Formula	Symmetry	Case	Method	Remark	Largest local spin magnetic moment μ_spin [μB]
rhombohedral potassium niobate	-	Ni on the Nb site, 11.1% Ni doping	mBEEF	-	0.045
Sr3EuMg4Bi8	Amm2	-	HSEsol	-	7.008
barium metaniobate	#55	Re on the Nb site, sublattice concentration 1/8	DD-RSH-CAM	doubtful: differences from other cells or methods may come from unequal k-meshes, smearings or other settings	1.068
CrMgO3(10-11) slab	#148	t_film = 8.2 Å	r2SCAN meta-GGA	-	2.289
Ni2ScAsO6	#146	-	PBEsol+U	-	1.717
Gd2S3	Pnma	-	r2SCAN meta-GGA	-	6.765
SnFeLaSrO6	#7	-	r2SCAN meta-GGA	not the ground state	4.056
CrLaF6(001) slab	#225	t_film = 12.6 Å	PBEsol+U	-	2.807
Ba2UCu2Se5	C2/m	-	DFT (PBEsol)	-	1.893
MoVF6(10-10) slab	#148	t_film = 4.5 Å	r2SCAN+rVV10	-	1.946
AlFeSr2O6	#123	neutral O monovacancy (next to 1 Al and 1 Fe), supercell of 40 atoms	HISS	-	3.361
Zr2Hf2S7Se	#156	P on the S site (site 1 of 7), sublattice concentration 1/28	r2SCAN+D3(BJ)-ATM	-	0.330
CrGe2F6	#2	-	r2SCAN+rVV10	-	3.326
wolframite-type nickel tungstate(110) slab	-	t_film = 3.5 Å	r2SCAN meta-GGA	not the ground state; doubtful: this method may have relaxed the cell to another structure than the given one	1.582
CoCaF4	#88	-	DFT (PBEsol)	-	2.560
Cr3Ag3Rb6SeCl17	#1	-	DFT (PBEsol)	-	2.775
triclinic copper tungstate	#2	Y on the W site, sublattice concentration 1/4	r2SCAN meta-GGA	not the ground state	0.998
molybdenum trioxide-II	#11	Bi on the Mo site, 12.5% Bi doping	DSH	doubtful: differences from other cells or methods may come from unequal k-meshes, smearings or other settings	0.967
CuBa2P2O8	-	film with its surfaces parallel to the (001) planes, thickness ≈ 13 Å, Se substituted for the outermost O	DFT (PBEsol)	-	0.423
CuCoCa2N2	#47	-	TM	-	1.296
MnSr2O3Cl(100) slab	#129	t_film = 5.8 Å	r2SCAN meta-GGA	-	3.403
MnNaCs2H6(11-20) slab	#164	t_film = 9.3 Å	r2SCAN+rVV10	-	1.726
Al2NP	P3m1	neutral N vacancy (site 2 of 2), 32-atom cell	r2SCAN meta-GGA	-	0.041
V2Nb2SrO11	#8	Hf on the vanadium site (site 1 of 2), sublattice concentration 1/4	r2SCAN meta-GGA	doubtful: two programs disagree under PBEsol	0.768
NpCl3	P63/m	-	r2SCAN meta-GGA	-	3.952
NbTi2Cr2N5	#107	neutral Ti monovacancy (site 1 of 2), supercell of 50 atoms	HSE06 hybrid DFT	not the ground state	2.578
CsNbP2O8	C2/m	neutral H interstitial, 36-atom cell	DFT (PBEsol)	-	0.194
Zn3MnTe4	#111	-	MS1	-	4.305
zircon gadolinium vanadate(100) slab	-	t_film = 3.6 Å	HSE06 hybrid DFT	-	6.927
Cs4Fe2O5	C2/c	-	r2SCAN meta-GGA	not the ground state	3.728
Sn2MnZr6	#189	neutral Mn antisite on the Sn site, supercell of 27 atoms	LAK	-	4.017
Al3InP3Sb	#160	neutral Al monovacancy (next to 1 P and 3 Sb), supercell of 32 atoms	r2SCAN meta-GGA	-	0.369